First-principles data

interface between Pt(001) and quartz-type SiO2(0001) by r²SCAN+rVV10 -> interlayer distance at the interface 2.99 Å
YSc3Fe in No. 221 by r²SCAN -> magnetic ordering (Curie) temperature 178 K, magnon bandwidth 193 meV
sulvanite-type copper tantalum sulfide in No. 215 by GW (G₀W₀@r²SCAN) -> computed electronic band gap 3.1 eV [experiment: band gap 2.75 eV (sulvanite)]
PbHgMnCl6 in P-31c by r²SCAN+U+rVV10 -> principal EFG component Vzz at the Hg site 2.48 ×10²¹ V/m², EFG asymmetry parameter η at the Hg site 0.00, Hg NQCC (absolute value) 23.2 MHz, highest zero-field quadrupole resonance frequency of the Hg nuclei 11.6 MHz
Sr3Sn2 in No. 127 by r²SCAN -> principal EFG component Vzz at the Sn site -14.7 ×10²¹ V/m², EFG asymmetry parameter η at the Sn site 0.76
Ag2Cu2O3 in No. 141 by r²SCAN -> TN 45 K, magnetic transition temperature (MFA) 91 K, Curie–Weiss temperature -136 K
Sr2Pd4AgSn3 in No. 115 by r²SCAN -> modulus of rigidity 11.4 GPa, E-modulus 32.7 GPa, universal anisotropy factor AU 1.3
RbAu(SO4)2 in No. 2, at 300 kelvin by r²SCAN -> lattice thermal conductivity κL of an individual 100 nm crystallite along the a axis 2.4 W/mK
Zn2OsCl8 in No. 2 by r²SCAN+rVV10 -> electron effective mass along a 4.5 m₀
Sr8Sn2Ge in No. 12, Sn-119 Mossbauer data by r²SCAN -> quadrupolar splitting for Sn -0.74 mm/s, principal EFG component Vzz at the Sn site 8.45 ×10²¹ V/m², EFG asymmetry parameter η at the Sn site 0.59
LaRhBr in No. 166 by r²SCAN+rVV10 -> visible light transmittance of a 10 nm film 30 %
kyanite-type Al2GeO5, Al antisite on the Ge site (Al_Ge), 2i site at (0.31, 0.29, 0.67), under the growth conditions most favorable for the defect by r²SCAN with HSE06 band edges (remark: further charges may be stable) -> formation energy (EF = Eg/2) 0.40 eV